1. cubic NbIrSi (F-43m): evGW0@PBEsol computed VBM–CBM gap 0.86 eV
2. cubic ZrZn<sub>7</sub> (Fm-3m): PET-MAD-S 1.6 (machine-learned potential) lowest zone-centre optic mode frequency (negative when imaginary) -75.36 1/cm
3. tetragonal ZnGa<sub>2</sub>SiAs<sub>4</sub> (I-42m), (100) plane strained biaxially by -1%: DFT (PBEsol) volume per atom 21.7 Å3/atom
4. Sc2ZnAl (Pmma): HSE06 hybrid DFT (remark: doubtful: it includes the strain energy of another functional's geometry) formation energy per atom -0.46 eV atom⁻¹
5. cubic ScPdAuZn (F-43m): MACE-MPA-0 (machine-learned potential) (remark: without LO-TO splitting) highest Γ-point phonon frequency 186 1/cm
6. cubic ordered RbCl<sub>0.25</sub>Br<sub>0.75</sub> (Pm-3m), under uniaxial strain of -1.2% in the [110] direction: r2SCAN meta-GGA lowest zone-centre optic mode frequency (negative when imaginary) 31.50 1/cm
7. orthorhombic Mo<sub>2</sub>RuNi (Pmmm): DFT-LDA formation energy per atom 0.01 eV atom⁻¹
8. Ti2Ir2Rh3Pt (Fmmm): HSE06 hybrid DFT formation energy per atom -0.88 eV atom⁻¹